Simulation summary

Calculations on quaternary Heusler CrFeCoGe in F-43m (+0.8% biaxial strain in the (001) plane) with HSE12s yield a near-Fermi-level density of states (DOS, window half-width ≈ 0.2 eV) of 0.430 states/eV per atom, a spin polarization near the Fermi level of -31.92 % and a maximum local spin moment of 2.876 μB.
With PBEsol+U, we obtain for MnSe4TeZn4 in I-4 a maximum local spin moment of 4.540 μB.
With PET-OMat-S (machine-learned potential), we obtain for Al3NP2 in P3m1 a shear modulus (VRH average) of 45.05 GPa, a Hill Young's modulus E_H of 116.8 GPa, an elastic modulus C11 of 147.0 GPa, an elastic modulus C12 of 59.92 GPa, an elastic modulus C13 of 60.32 GPa and an elastic modulus C33 of 212.8 GPa.
Calculations on Ru4Co5 in I4/mmm with r2SCAN yield a calculated density of 10.43 g/cc, a mean NN distance of 2.539 Å, a cell parameter a of 7.737 Å, a cell length c of 3.717 Å and a mean bond length between the Co site and its 12 nearest neighbours of 2.586 Å.